Computed values

| compound | system | functional | ground-state Bader charge of As [e] | change in As Bader charge relative to the perfect crystal [e] |
|---|---|---|---|---|
| cubic GaAs | Si substitutional on Ga neighboring a Be substitutional on Ga, charge 0, atom: As with 1 Be at 2.34 Å, 1 Si at 2.39 Å and 2 Ga at 2.48 Å, 2.3 Å from the defect | r2SCAN | -0.94 | -0.27 |